Calculated properties

Crystal, Symmetry, Case, Functional, Remark, Result
NbSi₂ (niobium disilicide), P6₂22, "substitutional Ag impurity at the Si site (AgSi), element-rich limits at μi = μi(pure element) or where a vacancy formation energy reaches zero, other compounds neglected", r²SCAN, not checked against measurements, heat of solution of bulk silver at the Nb-rich limit 1.45 eV; heat of solution of bulk silver at the Si-rich limit 2.25 eV
non-crystalline In–Ga–Zn oxide with [In]:[Ga]:[Zn] = 1:4:1, -, "O atom (bonded to 1 In, 2 Ga and 1 Zn; 3.32 Å from the defect) at an O vacancy holding one H (charge -1; as H on metal; the missing O was bonded to 1 In and 2 Ga; nearest metals In at 1.7 Å, Ga at 1.9 Å, Ga at 1.9 Å, Ga at 3.2 Å and Ga at 3.6 Å)", r²SCAN, "such values missed their lab check; a learned potential made the glass; metals trap two of the electrons, and in HSE06 such forms are almost never as stable as charge +1", ¹⁷O C_Q -3.25 MHz; electric-field-gradient (EFG) asymmetry η 0.61
bare h-La₂O₃(0001) slab, -, "reaction La* + 3 HCl(g) + CO(g) → La vacancy holding 3 H + LaCl3(CO)(g) at a top La atom (originally bonded to 6 O), surface area of 1.20 nm² per cell", rev-vdW-DF2//r²SCAN+rVV10, not checked against measurements, ΔE_overall per atom removed -1.36 eV
clean Si₀.₂₅Ge₀.₇₅(001) with the 2×1 reconstruction, -, "band of the Si-H stretch of SiH bonded to two Ge and Si (one mode per cell) at the reacting site after the step SiH3CH3(g) → SiH2CH3* + H* (at the two atoms of one dimer (bare Si and bare Si)), in-plane cell area of 2.5 nm²", PBEsol, "not checked against measurements; the product may have lower forms; rough, from few k-points", per-cell infrared absorption intensity summed over x and y in the surface plane 8.2 km/mol
In-Zn-O in the amorphous phase (In:Zn at. ratio 5:1), -, "O atom (bonded to 2 In and 1 Zn; 3.99 Å from the defect) at an O vacancy (charge 0; the missing O was bonded to 3 In; nearest metals In at 1.6 Å, In at 1.7 Å, In at 2.0 Å and In at 3.8 Å)", LAK on r²SCAN geometries, such values missed their lab check; a learned potential made the glass, ¹⁷O C_Q 4.37 MHz
Ti(NMe2)4 adsorbed on bare GaAs(110), -, "molecular adsorbate, areal density 0.74 nm⁻²", ωB97M-V//r²SCAN+rVV10, the same calculation in r2SCAN+rVV10 missed its lab check, adsorption energy E_ads (negative = exothermic) -1.64 eV
thermal ALD cycle Mo(CO)₆ / purge / CH₃CH₂OH / purge for Mo on Mo(110), -, "doses: 10 Pa for 2 s then 100 Pa for 10 s, with 5 s purges", a mean-field microkinetic model on rev-vdW-DF2 (worse than guessing on published processes), "this model missed its lab check; the model has no sink for the precursor's carbon, so any that stays limits growth; saturation is unsure, as dense layers rebuild the surface; no growth of Mo, with solid C favoured; that may be false, as this functional puts deposition too far uphill; not yet steady", net Mo growth per cycle at 200 °C 0.058 atoms/nm²
HCOOH adsorbed on hydroxylated β-Ga₂O₃(010) with 5.8 terminal OH and 5.8 bridging OH per nm², -, "molecular adsorbate, areal density 0.73 nm⁻²", ωB97M-V//r²SCAN+rVV10, "not checked against measurements; partly dissociated, with a bond stretched by over 18%; at best metastable, as a reacted form is lower in r2SCAN+rVV10", adsorption energy E_ads (negative = exothermic) -1.14 eV
gaseous SnCl2(C2H4), -, name: dichloro(ethylene)tin, binary-encounter-Bethe (BEB) theory on G0W0 levels//ωB97X-D3(BJ), not checked against measurements, electron-impact total ionization cross section (TICS) at 70 eV 17.0 Å²; electron-impact total ionization cross section (TICS) at 100 eV 16.0 Å²; electron-impact total ionization cross section (TICS) at 200 eV 12.1 Å²; electron-impact total ionization cross section (TICS) at 500 eV 6.81 Å²; electron-impact total ionization cross section (TICS) at 1000 eV 4.06 Å²
SiH₃CH₃* → CH₃* + SiH₃* step on Si-terminated C54 TiSi₂(111) at a CH₃CH(CH₃)O pre-coverage of 4.4 nm⁻², -, in-plane cell area 1.36 nm², optB88-vdW//rev-vdW-DF2, "not checked against measurements; the surface itself rearranges; the layer rearranges into a lower form than its reference; an adsorbed state may be short-lived; the layer rearranges into a higher form than its reference, and a lower one may exist; the layer has a lower arrangement that the search missed; the search may have missed a lower arrangement of the layer", "reaction energy relative to isolated adsorbed species, without coadsorbate interactions 1.01 eV"
a shorted capacitor of polar (Pca21) Hf0.5Zr0.5O2 (111) between Pt(111) electrodes, -, "6 cation planes thick, ordered alloy, fcc Pt strained to fit the film, abrupt single-domain model, polarization counted from cubic fluorite, with Al in place of all the outermost cations and 1/2 O removed for each outermost cation at its top interface, polarized toward the top interface, planes counted from the interface that the polarization points away from", r²SCAN+rVV10, not checked against measurements; an electrode reconstructed, out-of-plane component of the cation–anion relative polar displacement for cation layer 1 0.14 Å; out-of-plane component of the cation–anion relative polar displacement for cation layer 2 0.18 Å; out-of-plane component of the cation–anion relative polar displacement for cation layer 3 0.18 Å; out-of-plane component of the cation–anion relative polar displacement for cation layer 4 0.18 Å; out-of-plane component of the cation–anion relative polar displacement for cation layer 5 0.18 Å
zinc-blende gallium(III) phosphide, -, "substitutional O impurity at the P site complexed with a missing Ga atom (OP–VGa), charge 0, spin 1, about C3v symmetry, nucleus: Ga with 4 P at 2.34 to 2.37 Å, 2.34 Å from the atom with the most spin, mean of 3 alike", DD-PBE0 on HSE06 geometries, the isotropic part lacks core polarization, "⁶⁹Ga isotropic hyperfine coupling -19.2 MHz; b(⁶⁹Ga) (axial hf term, A∥ = a + 2b) 0.91 MHz"